Calculated properties

formula & case & theory & remark & C 1s core ionization energy (relative to the vacuum level of the surface with no adsorbate, calibrated using one experimental peak) [eV] \\
\hline
CH₃-functionalized a-SiO₂ with 4.1 Si-CH₃ sites per nm² & surface C atom (bonded to 3 H, and to C of the adsorbate; 0.1 Å above the adsorbate-free surface's top heavy atom) beside reacted hexafluoroacetylacetone (enol) (turned into C6H5F6O2 (with CH3 from the slab, on Si)), adsorption density 0.69 nm⁻² & PBEsol ΔSCF on r²SCAN+rVV10 geometries & its lab check passed, but had no case like this; one small patch, and a learned potential made the glass; other products may be lower & 290.03 \\